Calculated properties

Q: What does DFT-r2SCAN give for Na2TlLuO4 (No. 13)?
A: The volumetric mass density is 7.78 g/cm^3, the energy relative to competing phases is 26 meV atom⁻¹ and the atomisation energy per atom is 4.60 eV/atom.

Q: What does DFT-r2SCAN give for KInMo2O8 (No. 164)?
A: The volumetric mass density is 3.70 g/cm^3 and the atomisation energy per atom is 5.24 eV/atom.

Q: What does r²SCAN+rVV10 give for AcPbBi2 (P4/mmm)?
A: The volumetric mass density is 10.92 g/cm^3, the energy relative to competing phases is 31 meV atom⁻¹, the atomisation energy per atom is 3.62 eV/atom and the total density of states (TDOS) at EF is 0.60 per eV per atom.

Task: estimate the DFT-r2SCAN result for βII-lithium orthovanadate.
Answer: volumetric mass density 2.69 g/cm^3, energy relative to competing phases -154 meV atom⁻¹ and atomisation energy per atom 5.15 eV/atom

Task: estimate the DFT-r2SCAN result for Li4Pd2As (R-3m).
Answer: volumetric mass density 5.46 g/cm^3, energy relative to competing phases 172 meV atom⁻¹, atomisation energy per atom 2.93 eV/atom and total density of states (TDOS) at EF 0.33 per eV per atom

Task: estimate the DFT-r2SCAN result for PaSi3 (No. 221).
Answer: volumetric mass density 7.59 g/cm^3, energy relative to competing phases 53 meV atom⁻¹, atomisation energy per atom 5.41 eV/atom and total density of states (TDOS) at EF 0.56 per eV per atom

Q: What does DFT-r2SCAN give for YAl (No. 63)?
A: The volumetric mass density is 3.88 g/cm^3, the energy relative to competing phases is 13 meV atom⁻¹, the atomisation energy per atom is 4.32 eV/atom and the total density of states (TDOS) at EF is 0.63 per eV per atom.
As measured, it has a density of 3.921 g/cm³ (X-ray density).

Q: What does DFT-r2SCAN give for Li3Pd2Pt (P-3m1)?
A: The volumetric mass density is 9.26 g/cm^3, the energy relative to competing phases is 62 meV atom⁻¹, the atomisation energy per atom is 3.53 eV/atom and the total density of states (TDOS) at EF is 0.39 per eV per atom.

Task: estimate the r²SCAN+rVV10 result for NaZnBi (P4/nmm).
Answer: volumetric mass density 6.51 g/cm^3, energy relative to competing phases 12 meV atom⁻¹, atomisation energy per atom 2.05 eV/atom and total density of states (TDOS) at EF 0.11 per eV per atom

Q: What does DFT-r2SCAN give for Ag4Hf3S8 (P4332)?
A: The volumetric mass density is 6.36 g/cm^3 and the energy relative to competing phases is 38 meV atom⁻¹.

Q: What does DFT-r2SCAN give for strontium disilicide (No. 164) (non-spin-polarized)?
A: The volumetric mass density is 3.39 g/cm^3, the atomisation energy per atom is 4.13 eV/atom and the total density of states (TDOS) at EF is 0.173 per eV per atom.
As measured, SrSi2 (phase not stated) has a density of 3.35 g/cm³ (cubic).

Task: estimate the DFT-PBE result for In3AsTeSe2 (No. 25).
Answer: volumetric mass density 5.11 g/cm^3, energy relative to competing phases 24 meV atom⁻¹, atomisation energy per atom 2.89 eV/atom and total density of states (TDOS) at EF 0.08 per eV per atom

Task: estimate the DFT-r2SCAN result for CaAl2Ge2 (No. 164).
Answer: volumetric mass density 3.69 g/cm^3, energy relative to competing phases -118 meV atom⁻¹, atomisation energy per atom 3.89 eV/atom and total density of states (TDOS) at EF 0.05 per eV per atom

Q: What does DFT-r2SCAN give for Li16In2S7 (No. 139)?
A: The volumetric mass density is 2.30 g/cm^3, the energy relative to competing phases is 42 meV atom⁻¹, the atomisation energy per atom is 3.32 eV/atom and the total density of states (TDOS) at EF is 0.07 per eV per atom.

Q: What does DFT-r2SCAN give for Na2Sb(AsF6)F6 (No. 148)?
A: The volumetric mass density is 3.41 g/cm^3, the energy relative to competing phases is 0 meV atom⁻¹ and the atomisation energy per atom is 3.79 eV/atom.

Task: estimate the DFT-r2SCAN result for ScPtH3 (Cmcm).
Answer: volumetric mass density 8.96 g/cm^3, energy relative to competing phases 32 meV atom⁻¹, atomisation energy per atom 3.93 eV/atom and total density of states (TDOS) at EF 0.28 per eV per atom